Compound  Symmetry  Method  Remark  Formation enthalpy [eV atom⁻¹]
Na2H6GeO6  R-3  SevenNet-l3i5 (machine-learned potential)  doubtful: it relaxed to a cell whose proportions differ from the given one's by over 8%  -1.3
MgAgGaTe3  Cm  PET-OMat-S (machine-learned potential)  -  -0.5
KScTe₂  P6₃/mmc  LDA  -  -1.3
BaFeSeO₆  P312  r2SCAN+rVV10  -  -1.7
Sn4TeSeS6  R3m  r2SCAN+SOC  -  -0.4
Ba₃Sc₂ZrSO₈  C2/m  MS-PBEl  doubtful: it includes the strain energy of another functional's geometry  -2.8
Hf₂CrMn₂Fe  C2/m  MACE-MPA-0 (machine-learned potential)  -  -0.3
BaHfN₂  P4/nmm  PET-OMat-S (machine-learned potential)  -  -1.4